{"compound": "trigonal Mg6RhIr2", "space_group": "P-3m1", "method": "r2SCAN", "principal EFG component Vzz at the Rh site [×10²¹ V/m²]": 0.34, "principal EFG component Vzz at the Ir site [×10²¹ V/m²]": -6.45, "electric field gradient asymmetry η at the iridium nucleus": 0.00, "magnitude of the Ir quadrupole coupling constant [MHz]": 127, "frequency of the uppermost Ir NQR line [MHz]": 63.6}
{"compound": "Ba2ZrVS6", "space_group": "Fm-3m", "method": "r2SCAN", "principal EFG component Vzz at the Ba site [×10²¹ V/m²]": -0.68, "electric field gradient asymmetry η at the barium nucleus": 0.00, "magnitude of the Ba quadrupole coupling constant [MHz]": 3.86, "frequency of the uppermost Ba NQR line [MHz]": 1.93}
{"compound": "monoclinic La6NiIr2", "space_group": "P2_1/c", "method": "r2SCAN", "principal EFG component Vzz at the Ir site [×10²¹ V/m²]": -25.5, "electric field gradient asymmetry η at the iridium nucleus": 0.12}
{"compound": "trigonal YScIrO6", "space_group": "P-31c", "method": "r2SCAN", "principal EFG component Vzz at the Ir site [×10²¹ V/m²]": 0.81, "electric field gradient asymmetry η at the iridium nucleus": 0.36, "magnitude of the Ir quadrupole coupling constant [MHz]": 16.1, "frequency of the uppermost Ir NQR line [MHz]": 8.21}
{"compound": "Sr3Cu4Au2", "space_group": "C2/m", "method": "r2SCAN", "principal EFG component Vzz at the Au site [×10²¹ V/m²]": 23.6, "electric field gradient asymmetry η at the gold nucleus": 0.13, "magnitude of the Au quadrupole coupling constant [MHz]": 312, "frequency of the uppermost Au NQR line [MHz]": 157}
{"compound": "Hf2Co2Ir2ZnAl", "space_group": "P-4m2", "method": "r2SCAN", "principal EFG component Vzz at the Ir site [×10²¹ V/m²]": 1.41, "electric field gradient asymmetry η at the iridium nucleus": 0.84}
{"compound": "monoclinic La3PtCu", "space_group": "C2/m", "method": "r2SCAN", "principal EFG component Vzz at the Pt site [×10²¹ V/m²]": -23.8, "electric field gradient asymmetry η at the platinum nucleus": 0.42}
{"compound": "IrCuAu", "space_group": "P4/nmm", "method": "r2SCAN", "principal EFG component Vzz at the Au site [×10²¹ V/m²]": 8.23, "electric field gradient asymmetry η at the gold nucleus": 0.00, "magnitude of the Au quadrupole coupling constant [MHz]": 109, "frequency of the uppermost Au NQR line [MHz]": 54.4}
{"compound": "tetragonal TiNb5Pt2", "space_group": "P-4m2", "method": "r2SCAN", "principal EFG component Vzz at the Pt site [×10²¹ V/m²]": -1.78, "electric field gradient asymmetry η at the platinum nucleus": 0.37}
{"compound": "orthorhombic RhIrGe2", "space_group": "Pmn2_1", "method": "r2SCAN", "principal EFG component Vzz at the Ir site [×10²¹ V/m²]": 20.8, "electric field gradient asymmetry η at the iridium nucleus": 0.43, "magnitude of the Ir quadrupole coupling constant [MHz]": 411, "frequency of the uppermost Ir NQR line [MHz]": 212}
{"compound": "AuSn", "space_group": "Cmcm", "method": "r2SCAN", "principal EFG component Vzz at the Au site [×10²¹ V/m²]": 3.14, "electric field gradient asymmetry η at the gold nucleus": 0.22, "magnitude of the Au quadrupole coupling constant [MHz]": 41.6, "frequency of the uppermost Au NQR line [MHz]": 21.0}
{"compound": "tetragonal Li3Ba2HgSb4", "space_group": "P-4m2", "method": "r²SCAN+rVV10", "principal EFG component Vzz at the Hg site [×10²¹ V/m²]": -0.31, "electric field gradient asymmetry η at the mercury nucleus": 0.00}